Simulation summary

## nitrided SiO2 film on the polar 4H-SiC surfaces, mean line of the regular C atoms inside the 4H-SiC in a stack
PBEsol on HSE06 geometries results
remark: one small model of the interface
standard deviation of the initial-state C 1s core-level shift across atoms: 0.09 eV